{"compound": "delafossite LaCuO2", "space_group": "R-3m", "system": "-1.6% biaxial strain in the (10-10) plane", "method": "HSE", "computed bandgap [eV]": 3.72}
{"compound": "Pt2PbGa2", "space_group": "P63/mmc", "method": "r²SCAN", "bulk modulus [GPa]": 114}
{"compound": "Ag2InBiI6", "space_group": "R3", "system": "on the lattice of K2InBiI6", "method": "LC-ωPBE", "computed direct band gap [eV]": 7.272}
{"compound": "luzonite Cu3AsS4", "system": "(100) plane strained biaxially by +1.2%", "method": "GGA-PBEsol", "density of electronic states g(E) within roughly 0.2 eV on either side of the Fermi level [states/eV per atom]": 0.177, "total energy per atom referenced to zero strain [meV per atom]": 1.410, "mean in-plane normal stress in the tension-positive convention [GPa]": 1.110}